Q: What does revTPSS give for PbSrTi2O6 in P4/mmm, #123 (remark: doubtful)?
A: The m_e* is 0.62 m0.

Q: What does r2SCAN meta-GGA give for Ti2N2O in I4/mmm (remark: doubtful)?
A: The m_e* is 0.32 m0.

Q: What does GGA-PBE give for InBN2 in P-4m2, #115?
A: The m_e* is 0.14 m0.

Q: What does GGA-PBE give for SrSnTi2O6 in P4/mmm, #123 (under 8 GPa)?
A: The m_e* is 0.59 m0.

Q: What does GGA-PBEsol give for cubic AgTaO3?
A: The m_e* is 0.32 m0.

Q: What does mBJ give for ferroelectric orthorhombic ZrO2?
A: The m_e* is 1.39 m0.

Q: What does PBE+D3(BJ) give for Mo2Se3Te in Pmm2 (-2.25% biaxial strain in the (010) plane) (remark: doubtful)?
A: The m_e* is 0.68 m0.

Task: estimate the PBE+D4 result for LiPF6 in R-3, #148 (+2% biaxial strain parallel to (0001)).
Answer: m_e* 0.87 m0

Q: What does DFT-LDA give for HfSiC2 in Pm (remark: doubtful: the gap is so narrow that the bands may be inverted)?
A: The m_e* is 0.68 m0.

Q: What does revPBE give for KAlF4 in I-4m2, #119?
A: The m_e* is 0.62 m0.

Q: What does DFT-LDA give for SrPbHfTiO6 in Pmmm, #47 (+1.5% biaxial strain parallel to (001))?
A: The m_e* is 0.67 m0.

Q: What does DFT-LDA give for AlIn2Ga3N6 in Cm, #8?
A: The m_e* is 0.15 m0.

Q: What does PBEsol+D3 give for InGa2Al3P6 in Cm (+1.6% uniaxial strain along [001], other dimensions held)?
A: The m_e* is 0.33 m0.

Q: What does mBJ give for Ge2CO2 in I-4m2?
A: The m_e* is 0.37 m0.

Task: estimate the GGA-PBEsol result for Zn2HfGeO6 in R3.
Answer: m_e* 0.30 m0

Task: estimate the GGA-PBE result for CdAlGaS4 in I-4, #82 (-3% biaxial strain parallel to (110)).
Answer: m_e* 0.26 m0